compound; space group; system; functional; remark; result
Ti-Co-Ag compound Ti4CoAg3; P4/mmm, tetragonal; -; HSE; -; "average DOS within approximately ±0.2 eV of the Fermi level 0.470 states/eV per atom; electron spin polarization in an energy window around EF 15.88 %; maximum spin magnetic moment on a single atom 1.724 μ_B"
Ta-Au-Ga compound TaAuGa2; P4/mmm, tetragonal; -; MS2; -; "average DOS within approximately ±0.2 eV of the Fermi level 0.363 states/eV per atom; mean Fermi velocity ⟨vF⟩ 5.040 10⁵ m/s"
Sc-Fe-Ga compound ScFe2Ga4; I4/mmm, tetragonal; under 8 GPa; MS1; -; "average DOS within approximately ±0.2 eV of the Fermi level 0.357 states/eV per atom; electron spin polarization in an energy window around EF -0.97 %; maximum spin magnetic moment on a single atom 1.793 μ_B"
samarium tin oxide (SmSnO); P4/nmm, tetragonal; same cell size and shape as LuSnO; HSE12s; -; "average DOS within approximately ±0.2 eV of the Fermi level 0.170 states/eV per atom; electron spin polarization in an energy window around EF -4.38 %; maximum spin magnetic moment on a single atom 4.884 μ_B"
lithium manganese nitride (LiMnN); Pmn21, orthorhombic; -; r²SCAN; -; "average DOS within approximately ±0.2 eV of the Fermi level 0.314 states/eV per atom; electron spin polarization in an energy window around EF 21.00 %; maximum spin magnetic moment on a single atom 1.166 μ_B"
Nb-Pt compound NbPt; P2/m, monoclinic; same cell size and shape as NbRh; GGA-PBEsol; -; average DOS within approximately ±0.2 eV of the Fermi level 0.605 states/eV per atom
Sc2TeS; R3m; -; mTASK; doubtful: the k-mesh, or the interpolation on it, may be too coarse; "average DOS within approximately ±0.2 eV of the Fermi level 0.197 states/eV per atom; mean Fermi velocity ⟨vF⟩ 2.922 10⁵ m/s"
Hf5FeAg4; P4/mmm; -; r²SCAN; -; "average DOS within approximately ±0.2 eV of the Fermi level 0.819 states/eV per atom; electron spin polarization in an energy window around EF 11.09 %; maximum spin magnetic moment on a single atom 1.324 μ_B"
Co-Ag-Cu-Al compound CoAg2Cu2Al5; Cm, monoclinic; -; r²SCAN; -; average DOS within approximately ±0.2 eV of the Fermi level 0.281 states/eV per atom
V-Pd compound V2Pd3; I4/mmm, tetragonal; under uniaxial strain of +3% in the [110] direction, other dimensions fixed; BLYP; -; average DOS within approximately ±0.2 eV of the Fermi level 1.079 states/eV per atom
LaPtO4; P-1; on the lattice of LaNiO4; optB88-vdW; -; average DOS within approximately ±0.2 eV of the Fermi level 0.563 states/eV per atom
La-Ce-Mn-Al compound LaCeMn2Al6; Fm-3m, cubic; -; GGA-PBEsol; doubtful; "average DOS within approximately ±0.2 eV of the Fermi level 1.353 states/eV per atom; maximum spin magnetic moment on a single atom 0.643 μ_B"
zirconium palladium silicide (ZrPdSi); P-62m, hexagonal; -; GGA-PBEsol; -; "average DOS within approximately ±0.2 eV of the Fermi level 0.421 states/eV per atom; GH 82.47 GPa; polycrystalline Young's modulus (Hill) 213.8 GPa; energy relative to the Pnma phase 49.85 meV per atom; ν_VRH 0.296; speed of sound (longitudinal, polycrystalline) 6.062 km s⁻¹"
rock-salt YSe; Fm-3m, cubic; -; rSCAN; -; "average DOS within approximately ±0.2 eV of the Fermi level 0.490 states/eV per atom; mean Fermi velocity ⟨vF⟩ 8.581 10⁵ m/s"
Zr2TaNbGe2; Immm; -1.2% biaxial strain in the (001) plane; GGA-PBEsol; doubtful: the average over energy may be far from the value at the Fermi level itself, and can even change the other way; average DOS within approximately ±0.2 eV of the Fermi level 0.454 states/eV per atom
Mg3Pd4In2; P-3m1; -; GGA-PBEsol; -; average DOS within approximately ±0.2 eV of the Fermi level 0.353 states/eV per atom
strontium titanium iridium oxide (Sr2TiIrO6); C2/m, monoclinic; same cell size and shape as Sr2HfIrO6; r²SCAN+D3(BJ); -; average DOS within approximately ±0.2 eV of the Fermi level 0.468 states/eV per atom
iron aluminum germanide (FeAlGe); P4/nmm, tetragonal; -; TPSS; -; average DOS within approximately ±0.2 eV of the Fermi level 0.579 states/eV per atom
BaSrCo2O6; P4/mmm; started as P4/mmm; r²SCAN; -; "average DOS within approximately ±0.2 eV of the Fermi level 0.606 states/eV per atom; electron spin polarization in an energy window around EF -63.64 %; maximum spin magnetic moment on a single atom 2.312 μ_B"
lead iron molybdenum oxide (Pb2FeMoO6); P4/mmm, tetragonal; -; GGA-PBEsol; -; "average DOS within approximately ±0.2 eV of the Fermi level 0.288 states/eV per atom; electron spin polarization in an energy window around EF -52.88 %; maximum spin magnetic moment on a single atom 3.404 μ_B"
Ti-Co compound TiCo; Pnma, orthorhombic; -; LDA (VWN); -; average DOS within approximately ±0.2 eV of the Fermi level 0.831 states/eV per atom
Mn-Fe-Co-Pt compound MnFe3Co3Pt; Pmm2, orthorhombic; +0.8% equibiaxial strain in (010); BEEF-vdW; -; "average DOS within approximately ±0.2 eV of the Fermi level 0.827 states/eV per atom; electron spin polarization in an energy window around EF -43.71 %; maximum spin magnetic moment on a single atom 2.990 μ_B; strain energy Es 1.527 meV per atom; mean in-plane stress σ∥ (positive = tensile) 2.595 GPa"
BaYMn4P4; P4/mmm; at 3 GPa; LDA; -; "average DOS within approximately ±0.2 eV of the Fermi level 0.584 states/eV per atom; electron spin polarization in an energy window around EF -27.22 %; maximum spin magnetic moment on a single atom 1.576 μ_B"
lanthanum nickel palladium nitride (La4NiPdN4); Cmmm, orthorhombic; -; r²SCAN; doubtful: the average over energy may be far from the value at the Fermi level itself, and can even change the other way; average DOS within approximately ±0.2 eV of the Fermi level 0.137 states/eV per atom